With HSE06, we obtain for an Ag substitutional on Pt in TiMnPtAl [F-43m] (1 in every 8 substituted) a calculated largest gap near EF of 0.594 eV and a calculated gap between the highest occupied and lowest unoccupied levels of 0.000 eV.
With PBEsol, we obtain for the (101) surface of CsRh2As2 [I4/mmm] (3.8 Å film) (remark: doubtful) a density of states within about 0.2 eV of the Fermi energy of 1.031 states/eV per atom.
Calculations on a Ti substitutional on Ta in TaRuNiCu [Pmmm] (1 in every 8 substituted) with r2SCAN yield an energy of substitution of -0.67 eV.
With HISS, we obtain for the (001) surface of CrFe2Pd8 [C2/m] (11.6 Å film) (remark: not the ground state) a calculated band-gap energy of 0.00 eV.
Calculations on a neutral Sc-on-Se antisite defect (site 2 of 3) in Sc6Se5S [C2/m] (36-atom supercell, elemental reference states) with PBEsol yield a defect formation enthalpy ΔHf of 5.72 eV.
With WC, we obtain for a neutral Mg-on-Zn antisite defect in Mg2CoZn3 [R-3m] (24-atom supercell, elemental reference states) (remark: doubtful: it includes the strain energy of another functional's geometry) a defect formation enthalpy ΔHf of 0.71 eV.
Calculations on a neutral native F interstitial in Ti2CF2 MXene (35 atoms per supercell) with r2SCAN+D3(BJ) yield a maximum displacement of a host atom from its unrelaxed position of 2.085 Å.
Calculations on a Ni substitutional on Pt in ScHfPt [Pnma] (1 in every 8 substituted) with MACE-MPA-0 (machine-learned potential) yield an energy of substitution of 1.71 eV.
With HSE06, we obtain for an O substitutional on N (next to 4 Ga) in ordered In0.5Ga1.5NAs [R3m] (25% O doping) (remark: doubtful) a total magnetization of the cell of 0.125 μ_B and a maximum site-projected spin moment of 0.030 μ_B.
With r2SCAN+SOC, we obtain for a (11-20)-oriented Mo2CSi surface [P-6m2] (7.4 Å thick film) an electron work function of 4.20 eV.
Calculations on a sheet of RhSbSe4 [C2/m] (3 layers) with N12 yield a VBM depth below vacuum of 5.20 eV.
Calculations on a Ca substitutional on Mo in γ-MoC (1 in every 18 substituted) with HSE06 yield a density of states within about 0.4 eV of the Fermi energy of 0.266 states/eV per atom.